First-principles data

Compound, Case, Functional, Remark, Result
gas-phase oxidative addition WCp2 + PH3 → WH(PH2)Cp2, -, PBE0-D3(BJ)//ωB97X-D3(BJ), the same calculation in ωB97M-V missed its lab check on activation energies; strong spin-orbit coupling is left out, "TS enthalpy relative to isolated reactants (triplet surface, T = 298 K) 87.0 kJ mol⁻¹"
the gas-phase oxidative addition Rh(CH2CHCH2)(CO)2 + CH4 → RhH(CH2CHCH2)(CH3)(CO)2, -, PW6B95-D3(BJ)//ωB97X-D3(BJ), the same calculation in ωB97M-V missed its lab check on activation energies, 298 K activation enthalpy for the singlet channel measured from the separated-reactant asymptote 170.6 kJ mol⁻¹
bimolecular gas-phase exchange NbF5 + GeH4 → NbHF4 + GeH3F, -, r2SCAN-D4//ωB97X-D3(BJ), not checked against measurements; the saddle lies below the separated products, 298 K activation enthalpy for the singlet channel measured from the separated-reactant asymptote 100.5 kJ mol⁻¹
the gas-phase abstraction Rh(EtCp)(cod) + CH3 → Rh(cyclo[CH2CH2CHCHCH2CHCHCH])(EtCp) + CH4, "cod: 1,5-cyclooctadiene", PW6B95-D3(BJ)//ωB97X-D3(BJ), the same calculation in ωB97M-V missed its lab check on activation energies, "enthalpy of activation at 298 K (doublet pathway, from separated reactants) 21.7 kJ mol⁻¹"
the gas-phase protolysis Ga(CH3)3 + CH3CH2OH → Ga(CH3CH2O)(CH3)2 + CH4, -, CCSD(T)//ωB97X-D3(BJ), "the same calculation in ωB97M-V missed its lab check on activation energies; its basis overbinds saddles with such heavy atoms, so the barrier is probably too low", 298 K activation enthalpy for the singlet channel measured from the separated-reactant asymptote 28.9 kJ mol⁻¹
gas-phase abstraction Cu(hfac)(vtms) + OH → Cu(Si(CH2)(CH3)2(CHCH2))(hfac) + H2O, "hfac: hexafluoroacetylacetonate, vtms: vinyltrimethylsilane, SiC5H12", PW6B95-D3(BJ)//ωB97X-D3(BJ), the same calculation in ωB97M-V missed its lab check on activation energies, "enthalpy of activation at 298 K (doublet pathway, from separated reactants) -37.0 kJ mol⁻¹"
the gas-phase abstraction MoO2(acac)2 + CH3 → MoO2(CH3C(O)CHC(CH2)O)(acac) + CH4, acac: acetylacetonate, ωB97M-V//ωB97X-D3(BJ), this method missed its lab check on activation energies, "enthalpy of activation at 298 K (doublet pathway, from separated reactants) 34.8 kJ mol⁻¹"
vapour-phase ligand metathesis SiH(N(CH3)2)3 + AlCl3 → SiCl(N(CH3)2)3 + AlHCl2, -, r2SCAN-D4//ωB97X-D3(BJ), not checked against measurements; the saddle lies below the separated products, 298 K activation enthalpy for the singlet channel measured from the separated-reactant asymptote 12.7 kJ mol⁻¹
"Ti(CH3)Cl3 + NH2 → Ti(CH2)Cl3 + NH3 (abstraction, gas phase)", -, CCSD(T)//ωB97X-D3(BJ), "the same calculation in ωB97M-V missed its lab check on activation energies; its basis overbinds saddles with such heavy atoms, so the barrier is probably too low", "enthalpy of activation at 298 K (doublet pathway, from separated reactants) 28.7 kJ mol⁻¹"
gas-phase protolysis Ni(CH2CHCH2)Cp + CH3CH2OH → Ni(CH3CH2O)Cp + CH3CHCH2, -, PW6B95-D3(BJ)//ωB97X-D3(BJ), the same calculation in ωB97M-V missed its lab check on activation energies, "TS enthalpy relative to isolated reactants (triplet surface, T = 298 K) 58.2 kJ mol⁻¹"
the gas-phase ligand exchange WF6 + GeH4 → WHF5 + GeH3F, -, PBE0-D3(BJ)//ωB97X-D3(BJ), not checked against measurements, 298 K activation enthalpy for the singlet channel measured from the separated-reactant asymptote 136.5 kJ mol⁻¹
the gas-phase ligand exchange Mo(CH2CHCH2)Cp(CO)2 + Al(C2H5)3 → Mo(C2H5)Cp(CO)2 + Al(CH2CHCH2)(C2H5)2, -, PW6B95-D3(BJ)//ωB97X-D3(BJ), not checked against measurements, 298 K activation enthalpy for the singlet channel measured from the separated-reactant asymptote 97.1 kJ mol⁻¹